- Ca₂Pd₃Sb₄ in #139: r2SCAN states at Fermi level with spin-orbit coupling 0.40 per eV per atom
- Ca₂MgIr₄P₃ in #115: r2SCAN interband ε2 (0.5 eV) 34, interband ε2 (0.75 eV) 33, interband ε2 (1 eV) 32, interband ε2 (1.25 eV) 31, interband ε2 (1.5 eV) 23, interband ε2 (2 eV) 17